DFT results

Q: What does DFT-PBEsol give for a neutral Ca vacancy (V_Ca) in CaCuZnAl [R3m] (cell size N_atoms = 32)?
A: The average DOS within approximately ±0.4 eV of the Fermi level is 0.405 states/eV per atom.